PtTi2 (space group I4/mmm); rev-vdW-DF2; DOS within ~0.2 eV of E_F: 0.606 states/eV per atom; average Fermi velocity: 4.629 10⁵ m/s
SnCo2Zr2(100) slab (space group P4/mbm), 3.5 Å thick layer; HSE06; DOS within ~0.2 eV of E_F: 0.575 states/eV per atom
Al8Cu, film with its surfaces parallel to the (100) planes, ~8 Å thick ({110} of the parent cubic lattice), outermost Al replaced by Co; HSE06; DOS within ~0.2 eV of E_F: 0.279 states/eV per atom; spin polarization near the Fermi level: 6.51 %; largest atomic spin magnetic moment: 1.873 Bohr magnetons
CoRh(110) slab (space group P4/mmm), 9.2 Å thick layer; HISS (remark: doubtful: the run may have ended in a false, metastable or unconverged electronic or spin state); DOS within ~0.2 eV of E_F: 0.238 states/eV per atom; spin polarization near the Fermi level: -44.56 %; largest atomic spin magnetic moment: 2.512 Bohr magnetons